| crystal | case | functional | remark | shortest Zr-O bond distance [Å] | Zr-O bond length (max) [Å] | interatomic distance of the Zr-N bond (substrate to adsorbate) [Å] |
|---|---|---|---|---|---|---|
| surface-hydroxylated m-ZrO2(-111) (4.5 OH_br/nm²) | surface Zr atom (bonded to 6 O, and to N of the adsorbate; 1.5 Å below the adsorbate-free surface's top heavy atom; one of 2 alike) beside the adsorbed product of the step O-H* + Zr(NEtMe)4 → O-Zr(NEtMe)3* + HNEtMe, adsorbed at a surface density of 0.75 × 10¹⁴ per cm² | r2SCAN+rVV10 | the product may have lower forms | 2.08 | 2.31 | 2.55 |